When BiSbO3 in P21/c is calculated with r2SCAN+rVV10, the cell volume per atom is 16.9 Å³ per atom. When ZrSeS2 in Pm (temperature: 300) is calculated with Boltzmann equation in r2SCAN+rVV10, the average lattice thermal conductivity at 300 K from the Boltzmann transport equation with r2SCAN is 2.95 W m⁻¹ K⁻¹, the minimum over directions of the lattice thermal conductivity κl at 300 K from r2SCAN Boltzmann transport is 0.45 W m⁻¹ K⁻¹, the κ_lat anisotropy (most conductive over least conductive direction) at T = 300 K in r2SCAN with a dispersion correction is 11.9, the mean relative phonon linewidth at 300 K (dispersion-corrected r2SCAN) is 2.5 % and the wave-like tunneling fraction of the lattice thermal conductivity at 300 K from the Boltzmann transport equation with r2SCAN is 5 %. When LiAgTa2O6 in R3 is calculated with HSE06 hybrid DFT, the computed energy gap is 3.88 eV. We ran r2SCAN meta-GGA on LaNiH4 in Cmcm and found that its density is 5.87 g/cm^3, its E_hull (compound itself excluded from the hull) is -12 meV/atom, its atomization energy per atom is 3.54 eV/atom and its N(EF) is 0.17 per eV per atom.